First-principles data

| Formula | Symmetry | Case | Method | Remark | Result |
|---|---|---|---|---|---|
| pristine Ru(0001) | - | reaction MoO2Cl2 → MoO2Cl* + Cl* at a full inhibitor layer of bis(dimethylamino)dimethylsilane (bound by SiMe2(NMe2)2 → SiC6H17N2* + ½ H2; 1.9 per nm²), 1.57 nm² surface unit cell, gas-phase pressure of 10 Pa | transition-state theory on optB88-vdW//r2SCAN+rVV10 | not checked against measurements; from a constrained structure, not a true saddle; the adsorbed precursor is ionized, so this holds only at about one per cell; the inhibitors move aside, over an unknown barrier; the top may be a constrained point on the way into the layer; with estimated vibrations | log10[k(400 °C)/s⁻¹] for the adsorbed precursor state reacting 9.4 |
| pristine W(110) | - | reaction Mo(cht)(CO)3 → Mo(cht)(CO)2* + CO* (Mo(cht)(CO)3 = tricarbonyl(cycloheptatriene)molybdenum) at a full inhibitor layer of acetic acid (bound by AcOH → C2H3O2* + ½ H2; 7.4 per nm²), 1.48 nm² periodic slab model | rev-vdW-DF2//r2SCAN+rVV10 | not checked against measurements; from a constrained structure, not a true saddle | apparent barrier (transition state vs. separated reactants) 6.27 eV; activation barrier from the adsorbed state 6.84 eV; ΔETS = ETS(with inhibitor) − ETS(without inhibitor), best site on each surface 11.49 eV |
| two H trapped at one O vacancy in amorphous In–Ga–Zn–O with an In:Ga:Zn cation ratio of 1:1:4 | - | averaged over sites | HSE06 (relaxed in HSE06) | a learned potential made the glass; not checked against measurements | reaction energy per H for filling the vacancy from H₂ gas (negative = favorable), charge state 0 when empty and 0 when filled, Fermi level at the CBM 0.05 eV; reaction energy per H for filling the vacancy from H₂ gas (negative = favorable), charge state +2 when empty and 0 when filled, Fermi level at the CBM -0.18 eV |
| In2O3 (Ia-3) with Si on 3.12% of the In sites (9.5×10²⁰ cm⁻³) | - | periodic array of neutral dopants, site beside 6 O, at the undoped r2SCAN lattice, site symmetry -3, no spin-orbit coupling | r²SCAN | not checked against measurements; another form is close in energy, and other methods may prefer it | Fermi-surface band velocity as a fraction of the undoped band's, corrected for folding by the dopant superlattice 0.98; spectral weight of the unfolded band at the Fermi surface 97 %; projection of the band onto Si atoms at the Fermi surface 0.8 %; replaced-atom character of the undoped band at the Fermi surface 1.8 % |
| Ga₀.₇₅Sc₀.₂₅N, layered hexagonal, buckling suppressed by constraint, Y dopant on 16.7% of cation sites | - | fully relaxed, single Ga₂₈Sc₁₂Y₈N₄₈ SQS | r2SCAN+rVV10 | - | mean Bader net atomic charge on gallium 1.63 e; mean Bader net atomic charge on yttrium 1.98 e; mean Bader net atomic charge on scandium 1.90 e; mean Bader net atomic charge on nitrogen -1.76 e |
| beta-Si3N4 | P63/m | P on N's site, 6h N site, neutral, P relaxed off the site, 1e20 defects/cm³, averaged over directions | r2SCAN + T-matrix and Boltzmann transport | this method missed its lab check; may not be converged in the phonon mesh; this method makes the pure crystal's conductivity far too high | κph at T = 200 K 155 W m-1 K-1; κph at T = 400 K 80.1 W m-1 K-1; κph at T = 600 K 55.6 W m-1 K-1 |
| C substituting for N at the 180° domain wall on (213̄0) in wurtzite AlN | - | wall: IDB*, kink spacing: 2½ cells, step: motion of these kinks, biaxial strain normal to polar axis: +2%, defect charge: -1, wall area per defect: 82 Å² | HSE06 on r2SCAN+rVV10 geometries | not checked against measurements; uncorrected for its images' field, which can attract the wall | easier-direction activation barrier for a domain-wall step across the defect 0.668 eV; activation energy for the domain wall to step through the defect (harder direction) 0.669 eV; overall DW propagation barrier across the defect site (easier direction) 0.849 eV; largest overall uphill energy for the domain wall to get past the defect, harder of the two directions 0.861 eV |
| GeH₂(OH)-SGeH₃ + Br₂ reaction in water (Ge–S bond oxidation, cluster model of GeS₂) | - | stepwise oxidative pathway, 1 M etchant, 3 added explicit waters | LC-ωPBE-D3(BJ)/SMD//B3LYP-D4 | this method missed its lab check; the change with temperature is unreliable; the vibrations don't confirm a saddle; B3LYP-D4 and ωB97M-V disagree, so the saddle may be misplaced | log₁₀(k_TST/s⁻¹) per bond (80 °C, [etchant] = 1 M) 5.5 |
| the reaction OH* → H* + O* on Mo/Si-terminated tetragonal MoSi2(110) | - | - | harmonic transition-state theory on rev-vdW-DF2 | this method missed its lab check on barriers | log10 of the forward rate constant in s⁻¹ at 200 °C 6.8; log10 of the forward rate constant in s⁻¹ at 300 °C 7.9; log10 of the forward rate constant in s⁻¹ at 400 °C 8.7; log10 of the backward rate constant in site⁻¹ s⁻¹ at 300 °C and unit coverages 2.8 |
| Al3Li | Pm-3m | interstitial Li | PBEsol + dilute-defect thermodynamics | not checked against measurements; a host atom left its site as it relaxed; defects are too plentiful for the dilute model | effective energy of formation of the defect at low temperature, stoichiometric crystal 1.98 eV |
| amorphous In-Ga-Zn-O (In:Ga:Zn = 2:3:1) | - | Ga atom (bonded to 4 O; 3.60 Å from the defect) at interstitial H (charge +1; as a hydroxyl; nearest metals Ga at 2.4 Å, In at 2.4 Å, Zn at 2.5 Å, Ga at 2.6 Å and Ga at 2.9 Å) | r²SCAN | not checked against measurements; a learned potential made the glass; without the cell's charged background, about 0.2 eV higher per unit of positive charge; with the core hole its sign may differ | initial-state Ga 1s core-level binding energy shift relative to the Ga average in the defect-free film 0.29 eV; initial-state ΔBE(Ga 1s) vs. the same atom without the defect 0.05 eV |
| non-crystalline InGaZnO₄ formed by cooling at 3 kelvin per picosecond | - | Ga atom (bonded to 4 O; to 5 O without the defect; 2.53 Å from the defect) at an O vacancy (charge +2; the missing O was bonded to 1 In, 2 Ga and 1 Zn; nearest metals In at 2.2 Å, Zn at 2.4 Å, Ga at 2.5 Å, Ga at 2.8 Å and In at 3.1 Å) | LAK on r2SCAN geometries | such values missed their lab check; a learned potential made the glass | NQCC C_Q for Ga-71 17.8 MHz |
| YAlO₃ in its ilmenite form | - | R3̄, cell relaxed at zero pressure | HSE06 on r2SCAN+rVV10 geometries | not checked against measurements; the ilmenite-type cell's phonons weren't tested | computed band gap 6.6 eV |
| tetragonal P42/nmc ZrO₂ with Al substituting 18.8% of the cation sites and charge-compensating vacancies on 4.69% of the O sites | - | fully relaxed, single Zr₂₆Al₆O₆₁ SQS | GGA-PBEsol | the same calculation in r2SCAN+rVV10 missed its lab check; the tetragonal cell is distorted, and is tetragonal only on average | mean static relative permittivity at constant strain 27.2; lowest principal clamped static permittivity ε^S 21.8; intermediate principal static dielectric constant at constant strain 28.2; largest principal static dielectric constant at fixed strain 31.5 |
| aqueous cleavage of the Sn-O bond of Sn(OH)3-OSn(OH)2CH3 (a cluster model of a tin-oxo resist) by OH⁻ | - | 3 additional explicit water molecules, 1 M etchant, hydrolysis | LC-ωPBE-D3(BJ)/SMD//B3LYP-D4 | this method missed its lab check; the change with temperature is unreliable; the metal has fewer neighbors than in many solids, so may react far more easily than its film; the metal may hold too few waters; ωB97M-V's barriers on metals are below measured ones; forms with a further bridge, which can be much lower, were left out | log₁₀(k_TST/s⁻¹) per bond (80 °C, [etchant] = 1 M) 8.8 |
| gaseous Ir(allyl)⁺ | - | cation of: (allyl)iridium | ωB97M-V//ωB97X-D3(BJ) | - | 2S+1 (ground state) 2 |
| α-alumina | R3̄c | Al-site Li, charge state -2, free-carrier scattering neglected, defect concentration 1 × 10²⁰ cm⁻³, directionally averaged | HSE06 (partly with r2SCAN force constants) + T-matrix and Boltzmann transport | the same calculation in r2SCAN missed its lab check on dopants that give free carriers; the defect's scattering is probably a little low | lattice thermal conductivity at room temperature with a boundary scattering length of 20 nm 11.5 W m-1 K-1; lattice thermal conductivity at room temperature with a boundary scattering length of 100 nm 18.9 W m-1 K-1; lattice thermal conductivity at room temperature with a boundary scattering length of 1000 nm 28.1 W m-1 K-1 |
| Rh (rhodium) | Fm3̄m | freestanding 1.32 nm thick membrane with (111) surface orientation, made, 6-layer slab | r²SCAN | this method missed its lab check on elements' work functions; magnetic here, unlike the bulk, perhaps spuriously | work function 5.12 eV |
| a-SiO₂ (4.1 OH/nm²) | - | chlorotrimethylsilane adsorbed, 1.45 nm² periodic slab model | r2SCAN+rVV10 | one patch of a glass that a learned potential made; the slab has a lower form | Δμz of the cell on adsorption, with z along the outward normal and positive meaning positive end outward 0.02 e Å; ZPE correction to the adsorption energy 0.02 eV; entropy change upon adsorption within the harmonic approximation, T = 250 °C, p = 1 bar -155 J/(mol K) |
| N₂H₄(ads) → NH₂NH(ads) + H(ads) on Ir(111) at a NH precoverage of 7.8 nm⁻² | - | periodic surface cell of 1.03 square nanometres | r2SCAN+rVV10//rev-vdW-DF2 | not checked against measurements; the layer rearranges into a higher form than its reference, and a lower one may exist | reaction energy E_rxn, non-interacting separate adsorbates -0.14 eV |
| BaMg₄Si₃ | P4/mmm | structure optimized with r2SCAN | PBEsol + Boltzmann transport with a constant mean free path | not checked against measurements | three-axis average of the transverse orbital MR at a field-mean free path product of 100 T nm 3.2 %; three-axis average of the transverse orbital MR at a field-mean free path product of 1000 T nm 110 %; orbital LMR at B × MFP = 100 T nm (mean of three axes) 1.0 %; orbital LMR at B × MFP = 1000 T nm (mean of three axes) 10 % |
| gaseous RuOBr2⁻ | - | doublet, anion of: dibromooxoruthenium | ωB97M-V//ωB97X-D3(BJ) | - | ΔEel(doublet → quartet) 0.29 eV |
| the reaction Co(acac)3(g) + 2 SiH2I2(g) → CoSi2(s) + 2 CH3CCH(g) + 3 CH2CO(g) + 3 CO(g) + 7/2 H2(g) + 4 HI(g) | - | acac: acetylacetonate | rev-vdW-DF2 | this method missed its lab check, putting depositions too far uphill | ΔEel for the reaction 14.42 eV; ΔrG at 200 °C, pi = 1 bar for every gas 3.80 eV; ΔrG at 300 °C, pi = 1 bar for every gas 1.92 eV; ΔrG at 400 °C, pi = 1 bar for every gas 0.05 eV |
| the reaction Al(CH3CH(CH2)CH3)2(EtCp)* → Al(CH3CH(CH2)CH3)2* + (EtCp)* on Al-terminated RuAl(100) | - | - | optB88-vdW//rev-vdW-DF2 | the same calculation in rev-vdW-DF2 missed its lab check; no saddle, and the path may rise further; the top lies below the separated reactants or products | maximum energy along the proposed reaction path, relative to the adsorbed reactant 0.05 eV; highest energy on the proposed pathway, relative to the vapour-phase reactant -2.07 eV |